DFT results

formula	space group	case	measured	method	remark	result
alpha-boron	-	-	B (β-rhombohedral, R-3m): hole mass = 1.8 m_e	optB88-vdW	-	direction-averaged hole mass mh (harmonic mean) 0.298 m₀
HfZr2PtSe8	P2/m, #10	-	-	rev-vdW-DF2	doubtful: the gap is so narrow that the bands may be inverted	direction-averaged hole mass mh (harmonic mean) 0.271 m₀
C4H5BrN2O	P-1, #2	-2% (001) biaxial strain	-	r²SCAN+D3(BJ)	-	direction-averaged hole mass mh (harmonic mean) 3.062 m₀; strain energy 0.608 meV atom⁻¹; mean biaxial stress (tension positive) -0.508 GPa
MgZn3O4	Pmc21, #26	sheared by +4.5% between the [010] and [001] axes	-	r²SCAN	-	direction-averaged hole mass mh (harmonic mean) 0.880 m₀; strain energy 3.155 meV atom⁻¹; shear stress 1.900 GPa
CsZnIrCl6	P312, #149	-	-	GGA-PBEsol	doubtful	direction-averaged hole mass mh (harmonic mean) 2.869 m₀
Li2YbYF8	I-4	-	-	r²SCAN	doubtful	direction-averaged hole mass mh (harmonic mean) 8.082 m₀
PtZrTiSe6	Cm	-	-	TM	-	direction-averaged hole mass mh (harmonic mean) 0.727 m₀
Hf2SnS4Se2	P3m1, #156	at p = 2 GPa	-	OFR2	-	direction-averaged hole mass mh (harmonic mean) 0.333 m₀
magnesium orthosilicate	P-3m1, #164	-0.8% (0001) biaxial strain	-	rMS-RPBEl	-	direction-averaged hole mass mh (harmonic mean) 3.440 m₀; strain energy 1.147 meV atom⁻¹; mean biaxial stress (tension positive) -1.814 GPa
beta-acetonitrile (C2H3N)	-	at p = 6 GPa	-	GLLB-SC	-	direction-averaged hole mass mh (harmonic mean) 1.259 m₀
SrPb2Te2Se	Immm, #71	-	-	DFT-LDA	-	direction-averaged hole mass mh (harmonic mean) 0.193 m₀
NaLa2TlTe4	P2/m	-	-	GGA-PBEsol	-	direction-averaged hole mass mh (harmonic mean) 0.296 m₀